Computed values

orthorhombic Rh$_5$Al$_3$ in Cmmm (ε$_{biax}$ = +2% in the (010) plane) was studied in DFT-LDA, where its density of states within about 0.2 eV of the Fermi energy equals 0.717 states/eV per atom.
Within HSE06 hybrid DFT, tetragonal TiTaNiGa$_5$ in P4/mmm (keeping the TiTaNiAl$_5$ lattice) (remark: doubtful) is found to have a Voigt–Reuss–Hill shear modulus of 72.90 GPa, a Hill Young's modulus E$_H$ of 183.7 GPa, an elastic tensor component C$_{11}$ of 189.5 GPa, an elastic tensor component C$_{12}$ of 124.7 GPa, an elastic tensor component C$_{13}$ of 74.25 GPa and an elastic tensor component C$_{33}$ of 224.2 GPa.
Within vdW-DF, orthorhombic Ta$_3$W$_3$Mo$_2$ in Immm (+2.4% strain applied along the [001] axis) is found to have a density of states within about 0.2 eV of the Fermi energy of 0.486 states/eV per atom.
Within HISS, cubic K$_2$TaAlO$_6$ in Fm$\bar{3}$m (-1.5% strain applied along the [001] axis) is found to have a density of states within about 0.2 eV of the Fermi energy of 0.433 states/eV per atom, a ΔE vs. the undeformed cell of 2.202 meV per atom and a stress along the uniaxial loading direction (positive for tension) of -4.239 GPa.